Computed values

With rev-vdW-DF2, we obtain for dissociation of adsorbed CH₃NHC into CH₂NHC* and H* on Si-terminated CoSi₂(111) (remark: this method missed its lab check) an activation energy from the adsorbed reactant of 1.59 eV.